crystal & case & theory & remark & result \\
\hline
ZrO$_2$:Pr (Pca2₁, 6.25% cation-site substitution, 1.56% of O sites vacant for charge balance) & zero pressure, single Zr$_{30}$Pr$_2$O$_{63}$ SQS realization, uniform (no nucleation or domain walls) switching via Pbcm with through-plane O displacement past the cations & r2SCAN & not checked against measurements & ΔE$_{sw}$ (switching barrier) 135.0 meV per formula unit; ΔE(reversed − initial), same dopant site occupancy 4.8 meV per formula unit; spontaneous polarization P$_s$ (half the switched charge along c) 67.0 μC cm⁻² \\
HfO$_2$:Sn (Pca2₁, Sn on 6.25% of cation sites) & (111) film, in-plane biaxial strain +2%, a single quasi-random Hf$_{30}$Sn$_2$O$_{64}$ configuration, best (lowest) unconstrained path found for reversing P in 32 f.u. & LDA & not checked against measurements & ΔE$_{sw}$ (switching barrier) 37.1 meV per formula unit \\
wurtzite ZnO with Ca on 41.7% of the cation sites & stress-free, one quasi-random Zn28Ca20O48 cell, uniform polarization reversal through the layered hexagonal structure & LDA & not checked against measurements & ΔE$_{sw}$ (switching barrier) 27.9 meV per formula unit; ΔE(reversed − initial), same dopant site occupancy -7.6 meV per formula unit; spontaneous polarization P$_s$ (half the switched charge along c) 57.4 μC cm⁻² \\
Sc-doped, O-deficient Pca2_1 ZrO$_2$ with Sc on 6.25% of cation sites and O vacancies on 1.56% (charge-compensating) plus 3.12% (uncompensated) of the O sites & stress-free, one Zr$_{30}$Sc$_2$O$_{61}$ SQS, most favourable unconstrained ferroelectric reversal path identified in a cell of 32 f.u. & HSE06 on r2SCAN+rVV10 geometries & not checked against measurements; may be too high; the saddle is unconfirmed; its saddle is one of uniform reversal; a path that begins at a vacancy wasn't tried & ΔE$_{sw}$ (switching barrier) 29.1 meV per formula unit \\
Al,Cl-codoped polar orthorhombic Hf$_{0.5}$Zr$_{0.5}$O$_2$ (Pca2₁) with Al on 6.25% of cation sites and Cl on 3.12% of anion sites & stress-free cell, one SQS of composition Hf$_{15}$Zr$_{15}$Al$_2$O$_{62}$Cl$_2$, uniform +P to -P reversal, polar ↔ spacer layers & r2SCAN & not checked against measurements & ΔE$_{sw}$ (switching barrier) 35.6 meV per formula unit; ΔE(reversed − initial), same dopant site occupancy 27.2 meV per formula unit; spontaneous polarization P$_s$ (half the switched charge along c) 33.4 μC cm⁻² \\
Zn-Hf co-doped wurtzite GaN with 16.7% Zn and 16.7% Hf on the cation sites & (0001) film, in-plane biaxial strain 0%, a single quasi-random Ga$_{32}$Zn$_8$Hf$_8$N$_{48}$ configuration, best (lowest) unconstrained path found for reversing P in 48 f.u. & LDA & not checked against measurements & ΔE$_{sw}$ (switching barrier) 96.9 meV per formula unit \\
polar orthorhombic Hf$_{0.5}$Zr$_{0.5}$O$_2$ (Pca2₁) with N on 3.12% of anion sites, charge-compensated by vacancies on 1.56% of O sites & (111) film, -2% biaxial strain, Hf$_{16}$Zr$_{16}$O$_{61}$N$_2$ SQS cell, homogeneous polarization switching with polar and spacer layers interchanged & LDA & not checked against measurements & ΔE$_{sw}$ (switching barrier) 60.3 meV per formula unit; ΔE(reversed − initial), same dopant site occupancy 42.6 meV per formula unit; spontaneous polarization P$_s$ (half the switched charge along c) 57.1 μC cm⁻² \\
Ca-Sn co-doped wurtzite AlN with 4.17% Ca and 4.17% Sn on the cation sites & stress-free, one Al$_{44}$Ca$_2$Sn$_2$N$_{48}$ SQS, most favourable unconstrained ferroelectric reversal path identified in a cell of 48 f.u. & HSE06 on r2SCAN+rVV10 geometries & not checked against measurements & ΔE$_{sw}$ (switching barrier) 81.5 meV per formula unit \\
Li-Si co-doped wurtzite GaN with 4.17% Li and 8.33% Si on the cation sites & stress-free, one Ga$_{42}$Si$_4$Li$_2$N$_{48}$ SQS, most favourable unconstrained ferroelectric reversal path identified in a cell of 48 f.u. & HSE06 on r2SCAN+rVV10 geometries & not checked against measurements & ΔE$_{sw}$ (switching barrier) 102.3 meV per formula unit \\
Hf$_{0.5}$Zr$_{0.5}$O$_2$:Pr (Pca2₁, 6.25% cation-site substitution, 1.56% of O sites vacant for charge balance) & 0 GPa, one Hf$_{15}$Zr$_{15}$Pr$_2$O$_{63}$ quasirandom supercell, spatially uniform +P to −P switching, tetragonal pathway & HSE06 on r2SCAN+rVV10 geometries & not checked against measurements; the tetragonal structure is distorted & ΔE$_{sw}$ (switching barrier) 49.3 meV per formula unit \\
In-Y co-doped wurtzite AlN with 8.33% In and 8.33% Y on the cation sites & zero stress, one Al$_{40}$In$_4$Y$_4$N$_{48}$ SQS supercell, coherent switching path through the planar layered-hexagonal structure & r2SCAN+rVV10 & not checked against measurements & ΔE$_{sw}$ (switching barrier) 263.5 meV per formula unit; ΔE(reversed − initial), same dopant site occupancy 4.7 meV per formula unit; spontaneous polarization P$_s$ (half the switched charge along c) 125.4 μC cm⁻² \\
Mg- and W-codoped o-Hf$_{0.5}$Zr$_{0.5}$O$_2$ (Pca2₁), Mg at 6.25% and W at 6.25% of the cation sublattice & stress-free cell, one SQS of composition Hf$_{14}$Zr$_{14}$Mg$_2$W$_2$O$_{64}$, uniform +P to -P reversal, polar ↔ spacer layers & PBEsol & not checked against measurements; another path to the same state is lower & ΔE$_{sw}$ (switching barrier) 70.8 meV per formula unit \\
Hf$_{0.5}$Zr$_{0.5}$O$_2$:Ca (Pca2₁, 6.25% cation-site substitution, 3.12% of O sites vacant for charge balance) & ε = 0% (biaxial), (111) film, Hf$_{15}$Zr$_{15}$Ca$_2$O$_{62}$ SQS supercell, uniform P reversal along the tetragonal-mediated path & PBEsol & not checked against measurements; the tetragonal structure is distorted & ΔE$_{sw}$ (switching barrier) 44.5 meV per formula unit; ΔE(reversed − initial), same dopant site occupancy 36.8 meV per formula unit; spontaneous polarization P$_s$ (half the switched charge along c) 44.6 μC cm⁻² \\
Hf$_{0.25}$Zr$_{0.75}$O$_2$:Si (Pca2₁, Si on 3.12% of cation sites) & stress-free, one Zr$_{24}$Hf$_7$SiO$_{64}$ SQS, most favourable unconstrained ferroelectric reversal path identified in a cell of 32 f.u. & r2SCAN+rVV10 & not checked against measurements & ΔE$_{sw}$ (switching barrier) 7.6 meV per formula unit \\
Sr- and W-codoped o-Hf$_{0.5}$Zr$_{0.5}$O$_2$ (Pca2₁), Sr at 3.12% and W at 3.12% of the cation sublattice & zero pressure, single Hf$_{15}$Zr$_{15}$SrWO$_{64}$ SQS realization, uniform (no nucleation or domain walls) switching via Pbcm with through-plane O displacement past the cations & HSE06 on r2SCAN+rVV10 geometries & not checked against measurements & ΔE$_{sw}$ (switching barrier) 172.9 meV per formula unit \\
polar orthorhombic (Pca21) HfO2 with Al on 6.25% of the cation sites and H on 3.12% of the anion sites & stress-free, one quasi-random Hf30Al2O62H2 cell, uniform polarization reversal with the polar and spacer layers swapping roles & r2SCAN & not checked against measurements; another path to the same state is lower & ΔE$_{sw}$ (switching barrier) 69.9 meV per formula unit \\
Ba- and Nb-codoped o-ZrO$_2$ (Pca2₁), Ba at 6.25% and Nb at 12.5% of the cation sublattice & zero pressure, single Zr$_{26}$Nb$_4$Ba$_2$O$_{64}$ SQS realization, uniform (no nucleation or domain walls) switching via Pbcm with through-plane O displacement past the cations & r2SCAN+rVV10 & not checked against measurements & ΔE$_{sw}$ (switching barrier) 75.2 meV per formula unit; ΔE(reversed − initial), same dopant site occupancy 1.0 meV per formula unit; spontaneous polarization P$_s$ (half the switched charge along c) 63.1 μC cm⁻² \\
Ba- and Ta-codoped o-HfO$_2$ (Pca2₁), Ba at 3.12% and Ta at 6.25% of the cation sublattice & zero pressure, single Hf$_{29}$Ta$_2$BaO$_{64}$ SQS realization, uniform (no nucleation or domain walls) switching via Pbcm with through-plane O displacement past the cations & r2SCAN & not checked against measurements & ΔE$_{sw}$ (switching barrier) 158.7 meV per formula unit; ΔE(reversed − initial), same dopant site occupancy -0.7 meV per formula unit; spontaneous polarization P$_s$ (half the switched charge along c) 69.1 μC cm⁻² \\
wurtzite Al0.75Sc0.25N with Mg on 8.33% of the cation sites and Zr on 8.33% of the cation sites & stress-free, one quasi-random Al28Sc12Zr4Mg4N48 cell, lowest unconstrained path found for polarization reversal in 48 formula units & PBEsol & not checked against measurements & ΔE$_{sw}$ (switching barrier) 18.8 meV per formula unit \\
HfO$_2$:Sr (Pca2₁, 6.25% cation-site substitution, 3.12% of O sites vacant for charge balance) & (111) film, -2% biaxial strain, Hf$_{30}$Sr$_2$O$_{62}$ SQS cell, homogeneous polarization switching with polar and spacer layers interchanged & r2SCAN+rVV10 & not checked against measurements & ΔE$_{sw}$ (switching barrier) 77.8 meV per formula unit; ΔE(reversed − initial), same dopant site occupancy 66.8 meV per formula unit; spontaneous polarization P$_s$ (half the switched charge along c) 48.3 μC cm⁻²; out-of-plane spontaneous polarization 28.8 μC cm⁻² \\
polar orthorhombic (Pca21) Hf$_{0.5}$Zr$_{0.5}$O$_2$ & ε = +3% (biaxial), (011) film, Hf$_{16}$Zr$_{16}$O$_{64}$ SQS supercell, uniform P reversal, oxygen moving across the cation planes via a Pbcm structure & LDA & not checked against measurements & ΔE$_{sw}$ (switching barrier) 140.1 meV per formula unit; spontaneous polarization P$_s$ (half the switched charge along c) 70.7 μC cm⁻² \\
Mg-Si co-doped wurtzite AlN with 8.33% Mg and 8.33% Si on the cation sites & -3% biaxially strained (0001) film, disorder represented by a single Al$_{40}$Mg$_4$Si$_4$N$_{48}$ SQS, concerted polarization flip through the flat-layered hexagonal structure & r2SCAN & not checked against measurements & ΔE$_{sw}$ (switching barrier) 664.9 meV per formula unit; ΔE(reversed − initial), same dopant site occupancy 2.1 meV per formula unit; spontaneous polarization P$_s$ (half the switched charge along c) 149.5 μC cm⁻² \\
Mg-Si co-doped wurtzite AlN with 16.7% Mg and 16.7% Si on the cation sites & +3% biaxially strained (0001) film, disorder represented by a single Al$_{32}$Mg$_8$Si$_8$N$_{48}$ SQS, concerted polarization flip through the flat-layered hexagonal structure & HSE06 on r2SCAN+rVV10 geometries & not checked against measurements & ΔE$_{sw}$ (switching barrier) 236.5 meV per formula unit \\
ZrO$_2$:Ti (Pca2₁, Ti on 12.5% of cation sites) & (001) film, 0% biaxial strain, Zr$_{28}$Ti$_4$O$_{64}$ SQS cell, homogeneous polarization switching with polar and spacer layers interchanged & r2SCAN & not checked against measurements & ΔE$_{sw}$ (switching barrier) 22.5 meV per formula unit; ΔE(reversed − initial), same dopant site occupancy -2.4 meV per formula unit; spontaneous polarization P$_s$ (half the switched charge along c) 42.7 μC cm⁻² \\